DFT results

With r²SCAN+D3(BJ), we obtain for Bi4Ge3O12 (bismuth germanate) [I4/mmm] (+4.5% uniaxial strain along [110], other dimensions held) an average nearest-neighbor distance of 2.018 Å, a smallest first-neighbour distance of oxygen of 1.755 Å and a longest O bond length in the first coordination shell of 2.296 Å.
Calculations on NbWCN [Pm] (-1.5% biaxial strain in the (001) plane, other dimensions held) with r2SCAN yield an average nearest-neighbor distance of 1.969 Å, a smallest first-neighbour distance of tungsten of 1.932 Å and a longest W bond length in the first coordination shell of 2.092 Å.
With HSE06, we obtain for TlAuSe [Cmcm] (on the lattice of KAuSe) an average nearest-neighbor distance of 2.704 Å and a mean distance d_avg of the 13 nearest atoms from the Tl site of 3.763 Å.
Calculations on ordered Cs0.5Li0.5Hg2Bi [P3m1] (on the lattice of CsNa4LiBi2) with r2SCAN yield an average nearest-neighbor distance of 3.152 Å and an average distance from the Hg site to its first coordination shell of 3.392 Å.